{"formula": "CrO (chromium(II) oxide)", "sg": "Cmcm, orthorhombic", "case": "start: HSE06", "xc": "G0W0@HSE06", "G₀W₀(HSE06) fundamental gap [eV]": 3.54, "smallest direct QP gap between same-spin bands from one-shot GW on HSE06 [eV]": 4.29, "CBM spin splitting ΔE_CBM (G₀W₀/HSE06) [eV]": 0.00, "valence band edge spin splitting (HSE06+G0W0) [eV]": 0.00}
{"formula": "MnPdF4", "sg": "Cmmm, orthorhombic", "case": "start: HSE06", "xc": "G0W0@HSE06", "G₀W₀(HSE06) fundamental gap [eV]": 4.04, "smallest direct QP gap between same-spin bands from one-shot GW on HSE06 [eV]": 4.14, "CBM spin splitting ΔE_CBM (G₀W₀/HSE06) [eV]": 1.60, "valence band edge spin splitting (HSE06+G0W0) [eV]": 1.16}
{"formula": "NiVF4", "sg": "Cmmm, orthorhombic", "case": "start: HSE06", "xc": "G0W0@HSE06", "G₀W₀(HSE06) fundamental gap [eV]": 5.05, "smallest direct QP gap between same-spin bands from one-shot GW on HSE06 [eV]": 5.11, "CBM spin splitting ΔE_CBM (G₀W₀/HSE06) [eV]": 0.06, "valence band edge spin splitting (HSE06+G0W0) [eV]": 4.03}
{"formula": "FeMoF6", "sg": "R-3, rhombohedral", "case": "start: HSE06", "xc": "G0W0@HSE06", "G₀W₀(HSE06) fundamental gap [eV]": 3.31, "smallest direct QP gap between same-spin bands from one-shot GW on HSE06 [eV]": 3.35, "CBM spin splitting ΔE_CBM (G₀W₀/HSE06) [eV]": 2.21, "valence band edge spin splitting (HSE06+G0W0) [eV]": 3.44}
{"formula": "FeVO3", "sg": "R-3, rhombohedral", "case": "start: HSE06", "xc": "G0W0@HSE06", "G₀W₀(HSE06) fundamental gap [eV]": 1.67, "smallest direct QP gap between same-spin bands from one-shot GW on HSE06 [eV]": 1.85, "CBM spin splitting ΔE_CBM (G₀W₀/HSE06) [eV]": 1.80, "valence band edge spin splitting (HSE06+G0W0) [eV]": 2.05}
{"formula": "grimaldiite (chromium oxyhydroxide)", "sg": "R-3m, rhombohedral", "case": "start: HSE06", "xc": "G0W0@HSE06", "G₀W₀(HSE06) fundamental gap [eV]": 5.58, "smallest direct QP gap between same-spin bands from one-shot GW on HSE06 [eV]": 5.67, "CBM spin splitting ΔE_CBM (G₀W₀/HSE06) [eV]": 0.00, "valence band edge spin splitting (HSE06+G0W0) [eV]": 0.00, "expt.": "CrO2H (phase not stated): optical gap = 3.0 eV (n-type inner layer of passive film on Cr, pH 8.5 buffer, photocurrent spectroscopy)"}